Calculated properties

| Crystal | Symmetry | Theory | Result |
|---|---|---|---|
| Li2BaMg(PO4)2 | P-3 | the study of doping limits (r2SCAN, against HSE06's band edges) | n-type doping limit below the conduction-band bottom 3.01 eV; p-type doping limit above the valence-band top 1.64 eV |
| As₃RbSn₃ | Pnma | the study of doping limits (r2SCAN, against HSE06's band edges) | n-type doping limit below the conduction-band bottom -0.13 eV; p-type doping limit above the valence-band top -0.28 eV |
| TmP5 | P21/m | the study of doping limits (r2SCAN+rVV10, against HSE06's band edges) | n-type doping limit below the conduction-band bottom -1.17 eV |
| FeSbSe | P2₁/c | the study of doping limits (r2SCAN+rVV10, against HSE06's band edges) | n-type doping limit below the conduction-band bottom -0.168 eV; p-type doping limit above the valence-band top 0.06 eV |
| Li₄S₄Ti | I-42m | the study of doping limits (r2SCAN+rVV10, against HSE06's band edges) | n-type doping limit below the conduction-band bottom 0.43 eV; p-type doping limit above the valence-band top 1.39 eV |
| Ga₂GeS | I-42d | the study of doping limits (r2SCAN+rVV10, against HSE06's band edges) | n-type doping limit below the conduction-band bottom 0.355 eV; p-type doping limit above the valence-band top 0.21 eV |
| CdCu₂S₃SeSn | Cm | the study of doping limits (r2SCAN, against HSE06's band edges) | n-type doping limit below the conduction-band bottom 0.158 eV; p-type doping limit above the valence-band top 0.25 eV |
| Ga2TeS2 | I41md | the study of doping limits (r2SCAN+rVV10, against HSE06's band edges) | n-type doping limit below the conduction-band bottom 0.41 eV; p-type doping limit above the valence-band top 0.09 eV; lower doping limit 0.09 eV |
| Mg₆O₈Ti | Fm-3m | the study of doping limits (r2SCAN, against HSE06's band edges) | n-type doping limit below the conduction-band bottom 0.399 eV; p-type doping limit above the valence-band top 2.41 eV |
| Ba₂Li₃N₄Nb | C2/c | the study of doping limits (r2SCAN+rVV10, against HSE06's band edges) | n-type doping limit below the conduction-band bottom 0.96 eV; p-type doping limit above the valence-band top 1.04 eV; higher doping limit 1.04 eV |
| Ba2DyBiO6 | C2/m | the study of doping limits (r2SCAN, against HSE06's band edges) | n-type doping limit below the conduction-band bottom 0.44 eV; p-type doping limit above the valence-band top 1.15 eV |
| beta-CrHgO₄ | - | the study of doping limits (r2SCAN, against HSE06's band edges) | n-type doping limit below the conduction-band bottom 0.37 eV; p-type doping limit above the valence-band top 0.94 eV; lower doping limit 0.37 eV |